We ran r²SCAN on a Zn atom (bonded to 4 O; 2.09 Å from the defect) at an O vacancy (charge +2; the missing O was bonded to 4 Zn; nearest metals Zn at 2.0 Å, Zn at 2.1 Å, Zn at 2.1 Å, Zn at 2.3 Å and Ga at 3.3 Å) in amorphous phase of In-Ga-Zn-O with 5:1:6 cation stoichiometry (remark: such values missed their lab check; a learned potential made the glass) and found that its quadrupole coupling C_Q of ⁶⁷Zn is 27.6 MHz and its field-gradient asymmetry η is 0.27.
When a Zn atom (neighbours O at 1.91, 1.93, 1.99 and 2.01 Å; nearest metal Zn at 2.95 Å; 3.49 Å from the defect) at an O vacancy (charge +2; the missing O was bonded to 2 In and 2 Zn; nearest metals Zn at 1.8 Å, In at 2.6 Å, Zn at 2.6 Å, In at 2.7 Å and In at 3.4 Å) in amorphous phase of In-Ga-Zn-O with 2:1:3 cation stoichiometry is calculated with LAK on r2SCAN geometries (remark: such values missed their lab check; a learned potential made the glass; includes a lasting rearrangement of the glass), the quadrupole coupling C_Q of ⁶⁷Zn is -21.6 MHz and the field-gradient asymmetry η is 0.32.
We ran r²SCAN on a Zn atom (bonded to 4 O; 3.30 Å from the defect) at an O vacancy holding two H (charge 0; as two H on metals; the missing O was bonded to 1 Ga and 3 Zn; nearest metals Ga at 1.6 Å, Zn at 2.1 Å, Zn at 2.2 Å, Zn at 3.0 Å and Zn at 3.5 Å) in amorphous gallium-zinc oxide (1:5 Ga:Zn) (remark: such values missed their lab check; a learned potential made the glass; includes a lasting rearrangement of the glass) and found that its quadrupole coupling C_Q of ⁶⁷Zn is 28.2 MHz and its field-gradient asymmetry η is 0.82.
We ran r2SCAN with semicore states on a Zn atom (bonded to 4 O at 1.93 to 2.20 Å) in amorphous phase of In-Ga-Zn-O with 3:2:1 cation stoichiometry (defect-free, quenched sample 5) (remark: such values missed their lab check; a learned potential made the glass) and found that its quadrupole coupling C_Q of ⁶⁷Zn is -27.6 MHz.
When a Zn atom (bonded to 6 O at 2.00 to 2.27 Å) in amorphous gallium-zinc oxide (1:1 Ga:Zn) (defect-free, quenched sample 4) is calculated with LAK on r2SCAN geometries (remark: such values missed their lab check; a learned potential made the glass), the quadrupole coupling C_Q of ⁶⁷Zn is 16.1 MHz.
When a Zn atom (bonded to 4 O at 1.87 to 2.23 Å) in amorphous indium-zinc oxide (1:2 In:Zn) (defect-free, quenched sample 7) is calculated with r2SCAN with semicore states (remark: such values missed their lab check; a learned potential made the glass; the sign means little, as η is near 1), the quadrupole coupling C_Q of ⁶⁷Zn is -31.8 MHz.
When a Zn atom (bonded to 4 O; 3.36 Å from the defect) at interstitial H (charge -1; as H on metal; nearest metals In at 1.8 Å, In at 2.0 Å, Zn at 2.5 Å, Zn at 2.7 Å and In at 2.9 Å) in amorphous phase of In-Ga-Zn-O with 5:1:3 cation stoichiometry is calculated with r²SCAN (remark: such values missed their lab check; a learned potential made the glass; usually not the lowest form at this charge), the quadrupole coupling C_Q of ⁶⁷Zn is -21.5 MHz and the field-gradient asymmetry η is 0.45.
We ran LAK on r2SCAN geometries on a Zn atom (with a share of the trapped electrons; neighbours O at 1.94, 1.98 and 1.99 Å; nearest metal In at 2.72 Å; 2.77 Å from the defect) at interstitial H (charge -1; as a hydroxyl; nearest metals Zn at 2.4 Å, Zn at 2.4 Å, Zn at 2.6 Å, Zn at 2.8 Å and In at 2.9 Å) in amorphous indium-zinc oxide (1:5 In:Zn) (remark: such values missed their lab check; a learned potential made the glass; it may ionize in a larger cell; metals trap two of the electrons, and in HSE06 such forms are almost never as stable as charge +1) and found that its quadrupole coupling C_Q of ⁶⁷Zn is -12.3 MHz and its field-gradient asymmetry η is 0.71.
When a Zn atom (bonded to 4 O; 3.37 Å from the defect) at two interstitial H from a split H2 (charge 0; as one H on metal and a hydroxyl; the metals nearest to either H are Zn at 1.6 Å, Zn at 1.7 Å, Zn at 2.5 Å, Zn at 2.5 Å and In at 2.7 Å) in amorphous indium-zinc oxide (1:3 In:Zn) is calculated with LAK on r2SCAN geometries (remark: such values missed their lab check; a learned potential made the glass; includes a lasting rearrangement of the glass), the quadrupole coupling C_Q of ⁶⁷Zn is 18.3 MHz.
We ran r2SCAN with semicore states on a Zn atom (bonded to 5 O at 1.97 to 2.16 Å) in amorphous phase of In-Ga-Zn-O with 4:1:1 cation stoichiometry (defect-free, quenched sample 5) (remark: such values missed their lab check; a learned potential made the glass; the sign means little, as η is near 1) and found that its quadrupole coupling C_Q of ⁶⁷Zn is -19.2 MHz.
We ran LAK on r2SCAN geometries on a Zn atom (bonded to 4 O; 3.64 Å from the defect) at an O vacancy with one H 3.5 Å away (charge -1; as H on metal; the missing O was bonded to 1 In, 1 Ga and 1 Zn; the metals nearest to the vacant site are Zn at 1.7 Å, In at 1.9 Å, In at 2.4 Å, Zn at 3.3 Å and In at 3.4 Å) in amorphous phase of In-Ga-Zn-O with 2:1:2 cation stoichiometry (remark: such values missed their lab check; a learned potential made the glass; it may ionize in a larger cell; metals trap two of the electrons, and in HSE06 such forms are almost never as stable as charge +1) and found that its quadrupole coupling C_Q of ⁶⁷Zn is 26.2 MHz.
When a Zn atom (bonded to 5 O at 2.02 to 2.12 Å) in amorphous indium-zinc oxide (2:1 In:Zn) (defect-free, quenched sample 7) is calculated with r2SCAN with semicore states (remark: such values missed their lab check; a learned potential made the glass), the quadrupole coupling C_Q of ⁶⁷Zn is 18.9 MHz.
We ran LAK on r2SCAN geometries on a Zn atom (bonded to 5 O; 3.96 Å from the defect) at an O vacancy holding two H (charge +2; as one H on metal and a hydroxyl; the missing O was bonded to 3 In; nearest metals In at 2.0 Å, In at 2.1 Å, In at 2.3 Å, Zn at 3.4 Å and In at 3.6 Å) in amorphous indium-zinc oxide (5:1 In:Zn) (remark: such values missed their lab check; a learned potential made the glass; the sign means little, as η is near 1) and found that its quadrupole coupling C_Q of ⁶⁷Zn is 20.4 MHz.
We ran LAK on r2SCAN geometries on a Zn atom (bonded to 4 O; 2.63 Å from the defect) at an O vacancy holding two H (charge 0; as two H on metals; the missing O was bonded to 1 Ga and 3 Zn; nearest metals Zn at 1.7 Å, Zn at 2.0 Å, Ga at 2.3 Å, Zn at 2.9 Å and Ga at 3.2 Å) in amorphous phase of In-Ga-Zn-O with 1:3:2 cation stoichiometry (remark: such values missed their lab check; a learned potential made the glass) and found that its quadrupole coupling C_Q of ⁶⁷Zn is 23.9 MHz.
We ran LAK on r2SCAN geometries on a Zn atom (bonded to 4 O at 1.95 to 2.07 Å) in amorphous phase of In-Ga-Zn-O with 1:2:1 cation stoichiometry (defect-free, quenched sample 5) (remark: such values missed their lab check; a learned potential made the glass) and found that its quadrupole coupling C_Q of ⁶⁷Zn is -21.0 MHz.
We ran HSE06 on r2SCAN geometries on a Zn atom (bonded to 4 O; 3.16 Å from the defect) at an O vacancy with one H 2.5 Å away (charge -1; as H on metal; the missing O was bonded to 1 Ga and 2 Zn; the metals nearest to the vacant site are Zn at 1.3 Å, Ga at 1.7 Å, Ga at 2.8 Å, Zn at 2.9 Å and Zn at 3.4 Å) in amorphous phase of In-Ga-Zn-O with 1:3:6 cation stoichiometry (remark: such values missed their lab check; a learned potential made the glass; metals trap two of the electrons, and in HSE06 such forms are almost never as stable as charge +1) and found that its quadrupole coupling C_Q of ⁶⁷Zn is -20.4 MHz.